When vacancy-assisted antimony migration in TiSi (titanium monosilicide) (Pnma) (Si-site substitution plus Si vacancy, b < c < a cell convention) is calculated with PBEsol on r2SCAN geometries (remark: not checked against measurements), the binding energy of the solute–vacancy pair (positive values mean binding) is 1.03 eV. We ran RPBE on r2SCAN geometries on vacancy-assisted iridium migration in HfN (hafnium nitride) (Fm-3m) (substituting for Hf, as a complex with a vacant Hf site) (remark: not checked against measurements) and found that its binding energy of the solute–vacancy pair (positive values mean binding) is 0.08 eV. We ran optB86b-vdW on r2SCAN geometries on vacancy-assisted antimony migration in ZrC (zirconium carbide) (Fm-3m) (substituting for Zr, as a complex with a vacant Zr site) (remark: not checked against measurements) and found that its binding energy of the solute–vacancy pair (positive values mean binding) is 2.77 eV. We ran optB86b-vdW on r2SCAN geometries on vacancy-assisted indium migration in MoSi<sub>2</sub> (molybdenum disilicide) (I4/mmm) (substituting for Si, as a complex with a vacant Si site) (remark: not checked against measurements; may not be converged with the cell's size) and found that its binding energy of the solute–vacancy pair (positive values mean binding) is 0.22 eV. When vacancy-assisted cobalt migration in ZrSi<sub>2</sub> (zirconium disilicide) (Cmcm) (Si-site substitution with a V_Si partner, c < a < b setting) is calculated with PBEsol on r2SCAN geometries (remark: not checked against measurements), the binding energy of the solute–vacancy pair (positive values mean binding) is 0.86 eV. We ran RPBE on r2SCAN geometries on vacancy-assisted rhenium migration in CuAl<sub>2</sub> (copper dialuminide) (I4/mcm) (substituting for Al, as a complex with a vacant Al site) (remark: not checked against measurements) and found that its binding energy of the solute–vacancy pair (positive values mean binding) is 0.18 eV. When vacancy-assisted hafnium migration in NiAl (nickel monoaluminide) (Pm-3m) (begun from Hf on an Ni site and an Ni vacancy, lowest pair configuration with Hf relocated to an Al site) is calculated with PBEsol on r2SCAN geometries (remark: not checked against measurements; the host rearranges differently round the pair and the lone vacancy), the binding energy of the solute–vacancy pair (positive values mean binding) is 0.35 eV. When vacancy-assisted silver migration in HfC (hafnium carbide) (Fm-3m) (substituting for C, as a complex with a vacant C site) is calculated with PBEsol on r2SCAN geometries (remark: not checked against measurements), the binding energy of the solute–vacancy pair (positive values mean binding) is 0.17 eV. We ran RPBE on r2SCAN geometries on vacancy-assisted tantalum migration in RuAl (ruthenium aluminide) (Pm-3m) (begun from Ta on an Ru site and an Ru vacancy, lowest pair configuration with Ta relocated to an Al site) (remark: not checked against measurements; the host rearranges differently round the pair and the lone vacancy) and found that its binding energy of the solute–vacancy pair (positive values mean binding) is 0.67 eV. When vacancy-assisted nickel migration in TaB<sub>2</sub> (tantalum diboride) (P6/mmm) (substituting for Ta, as a complex with a vacant Ta site) is calculated with PBEsol on r2SCAN geometries (remark: not checked against measurements), the binding energy of the solute–vacancy pair (positive values mean binding) is -0.01 eV. We ran DFT (r2SCAN) on vacancy-assisted magnesium migration in AlSc (Pm-3m) (substituting for Al, as a complex with a vacant Al site) (remark: not checked against measurements) and found that its binding energy of the solute–vacancy pair (positive values mean binding) is -0.01 eV. When vacancy-assisted silver migration in AlOs (Pm-3m) (substituting for Os, as a complex with a vacant Os site) is calculated with RPBE on r2SCAN geometries (remark: not checked against measurements), the binding energy of the solute–vacancy pair (positive values mean binding) is 0.27 eV. When vacancy-assisted molybdenum migration in RuSi (ruthenium monosilicide) (Pm-3m) (substituting for Ru, as a complex with a vacant Ru site) is calculated with optB86b-vdW on r2SCAN geometries (remark: not checked against measurements; may not be converged with the cell's size), the binding energy of the solute–vacancy pair (positive values mean binding) is -0.14 eV. When Au migration by the vacancy mechanism in MoP (P-6m2) (on Mo's site, paired with a vacancy of Mo) is calculated with optB86b-vdW on r2SCAN geometries (remark: not checked against measurements; a structure wasn't relaxed in its final electronic state), the binding energy of the solute–vacancy pair (positive values mean binding) is 0.31 eV. When vacancy-assisted yttrium migration in TiN (titanium nitride) (Fm-3m) (substituting for Ti, as a complex with a vacant Ti site) is calculated with PBEsol on r2SCAN geometries (remark: not checked against measurements), the binding energy of the solute–vacancy pair (positive values mean binding) is 0.04 eV. When V migration by the vacancy mechanism in MoN (Pnma) (on Mo's site, paired with a vacancy of Mo, axes b < c < a) is calculated with optB86b-vdW on r2SCAN geometries (remark: not checked against measurements; the perfect host can distort, which makes this less sure), the binding energy of the solute–vacancy pair (positive values mean binding) is -0.05 eV.